Task: estimate the r2SCAN ΔSCF on r2SCAN+rVV10 geometries result for a surface Zr atom (bonded to 6 O, and to N of the adsorbate; 1.5 Å below the adsorbate-free surface's top heavy atom) beside intact adsorbed trisilylamine on hydroxylated monoclinic ZrO2(-111) surface (4.5 bridging OH/nm²) (coverage 0.75 per nm²) (remark: its lab check passed, but had no case like this; its calibration, in a metal, may not carry over; less sure for a transition metal in a compound).
Answer: EB(Zr 3d5/2) (adsorbate-free surface E_vac = 0, calibrated to one experimental line) 186.09 eV